First-principles data

With GGA-PBE, we obtain for Ta3Se2S2 (space group Cm) a mean distance from S to its 4 nearest neighbours of 2.541 Å and a mean distance from Se to its 4 nearest neighbours of 2.640 Å.
With GGA-PBE, we obtain for ordered Hg₀.₅Zn₀.₅Se₀.₃₇₅S₀.₁₂₅Te₀.₅ (space group Pm, #6) a mean distance from S to its 4 nearest neighbours of 2.499 Å and a mean distance from Se to its 4 nearest neighbours of 2.616 Å.
With r²SCAN, we obtain for Mg₂CdZnTeSO₂ (space group Pm, #6) a mean distance from S to its 4 nearest neighbours of 2.517 Å and a mean distance from Te to its 4 nearest neighbours of 2.673 Å.
With DFT-LDA, we obtain for ordered Cd₀.₂Zn₀.₈Te₀.₁S₀.₅Se₀.₄ (space group Pm, #6) a mean distance from S to its 4 nearest neighbours of 2.386 Å and a mean distance from Te to its 4 nearest neighbours of 2.590 Å.
With GGA-PBE, we obtain for Cd2HgZn2S5 (space group Cm) a mean distance from S to its 4 nearest neighbours of 2.492 Å.
Calculations on Na₄SeSO₈ (space group F222, #22) with r²SCAN yield a mean distance from S to its 4 nearest neighbours of 1.487 Å.
With r²SCAN, we obtain for Lu₄S₅O (space group C2, #5) a mean distance from S to its 4 nearest neighbours of 2.682 Å and a mean distance from O to its 4 nearest neighbours of 2.338 Å.
With r²SCAN, we obtain for beta-Li₂SO₄ (space group P2₁/c, #14) a mean distance from S to its 4 nearest neighbours of 1.480 Å.
With r²SCAN, we obtain for CdAl₂S₂O₂ (space group Imma, #74) a mean distance from S to its 4 nearest neighbours of 2.383 Å.
With r²SCAN, we obtain for Cd₆TeSSe₄ (space group Cm, #8) a mean distance from S to its 4 nearest neighbours of 2.574 Å and a mean distance from Te to its 4 nearest neighbours of 2.803 Å.
Calculations on Hf₅N₅S₂ (space group C2/m, #12) with r²SCAN yield a mean distance from S to its 4 nearest neighbours of 2.597 Å.
With GGA-PBEsol, we obtain for Zn6Se3Te2S (space group P1) a mean distance from S to its 4 nearest neighbours of 2.400 Å.
With GGA-PBEsol, we obtain for In2Al2Se3S3 (space group C2) a mean distance from S to its 4 nearest neighbours of 2.553 Å and a mean distance from Se to its 4 nearest neighbours of 2.633 Å.
With r²SCAN, we obtain for HfZrN₂S (space group Cm, #8) a mean distance from S to its 4 nearest neighbours of 2.669 Å.
With GGA-PBEsol, we obtain for La₄S₃OTe₂ (space group C222, #21) a mean distance from S to its 4 nearest neighbours of 2.730 Å.
With GGA-PBEsol, we obtain for ordered AgGaSe₀.₅S₁.₅ (space group C2, #5) a mean distance from S to its 4 nearest neighbours of 2.395 Å and a mean distance from Se to its 4 nearest neighbours of 2.513 Å.
Calculations on ordered Mg₀.₅Cd₀.₂₅Zn₀.₂₅S (space group Pm, #6) with GGA-PBEsol yield a mean distance from S to its 4 nearest neighbours of 2.438 Å.
With GGA-PBEsol, we obtain for ordered Hg₀.₇₅Zn₀.₂₅S₀.₅Te₀.₅ (space group Cm, #8) a mean distance from S to its 4 nearest neighbours of 2.525 Å.